Simulation summary

Mo(110) slab with a p(2×1) array of O adatoms in threefold-coordinated hollows (½ monolayer), N atom (in C8H21N2Si; bonded to H, C and Si) of reacted SiH2(NHtBu)2 (split into C8H21N2Si (on O) and H (on Mo)), coverage = 0.55/nm2
functional: RPBE ΔSCF on r²SCAN+rVV10 geometries
remark: its lab check passed, but had no case like this; other products may be lower
N 1s binding energy (referenced to the Fermi level, calibrated to one measured line): 398.55 eV

intermediate in the aqueous cleavage of the Si-O bond of Si(SiH3)3-OH (a cluster model of silicon) by acid hydrolysis with H3O⁺, 3 further explicit waters, etchant at 1 mol/L, associative path; at this point: adduct
functional: B3LYP-D4/C-PCM
r(Si–O_leaving): 2.181 Å

aniline on the bare TaC(100) surface, molecular adsorption, coverage 0.78 nm⁻²
functional: r²SCAN+rVV10
substrate deformation energy E_def,sub: 0.10 eV
adsorbate deformation energy: 0.05 eV
interaction energy (E_int) of the distorted fragments, adsorbate and surface: -1.71 eV
E_c^nl contribution to E_ads: -0.58 eV

Al (space group #225), substitutional Sb (Al site) at the 1/2⟨110⟩ dislocation of 60° character, Burgers vector b = 1/2⟨110⟩, ξ = ⟨110⟩, glide on (111), linear defect density of 1 per 8.5 Å
functional: PBEsol
nearest-neighbor distance of Sb at the dislocation core: 2.84 Å
q_Löwdin(Sb) at the dislocation core: 0.30 e
distance r from the core center, most stable site: 1.4 Å
excess Voronoi volume of its most stable site in the clean dislocation core: 7.1 %

a shorted capacitor of polar (Pca21) Hf0.5Zr0.5O2 (001) between Mo(110) electrodes, 8 cation planes thick, ordered alloy, bcc Mo strained to fit the film, single domain, polarization counted from cubic fluorite, with In in place of all the outermost cations and 1/2 O removed for each outermost cation at its top interface, polarized toward the top interface
functional: RPBE on r²SCAN+rVV10 geometries
remark: not checked against measurements; an interface reacted
E_⊥ in the film (normal to the film plane, negative if opposing P): 3.3 MV/cm

interstitial H near the interface of HfSiO4 on Si(001), 0.1 Å into the amorphous HfSiO4 from interface 2, the lower (001) face of Si against HfSiO4, bonded to 2 Si at charge +1, bonded to 1 Si at charge -1
functional: HSE06
remark: one site in one model; a metastable level; this method missed its lab check
defect level (+1/0) above E_V of silicon: 0.78 eV
trap depth below the Si conduction band, +1/0 transition: 0.35 eV
(+1/0) charge transition level above the VBM of amorphous HfSiO4: 4.11 eV
E_CBM(a-HfSiO4) − ε(+1/0): 1.79 eV
defect level (0/-1) above E_V of silicon: 0.69 eV
trap depth below the Si conduction band, 0/-1 transition: 0.43 eV

hydroxylated α-cristobalite SiO2(101) (single silanols, 4.9 OH/nm²), band of the Si-O stretch of OH bonded to Si (mixed with the motion of the slab's own bonds; one mode per cell) at the reacting site before the step O-HfBr3* + H2S → O-HfBr2(SH)* + HBr (earlier: HfBr4 binds at O-H and loses Br as HBr), lateral cell size 1.6 nm²
functional: PBEsol
remark: such values missed their lab check in r2SCAN+rVV10
harmonic wavenumber: 945 cm^-1

gaseous Fe(CO)2(NO)2, name: dicarbonyldinitrosyliron
functional: ωB97M-V//ωB97X-D3(BJ)
remark: not checked against measurements; spin-contaminated
first vertical ionization energy: 8.04 eV